Calculated properties

At the GGA-PBE level, ordered GaP0.2Sb0.8 (No. 82) (remark: doubtful: it includes the strain energy of another functional's geometry) shows a formation energy per atom of -0.19 eV per atom. According to PET-OMat-S (machine-learned potential), TiWSi4 (No. 38) has a formation energy per atom of -0.25 eV per atom.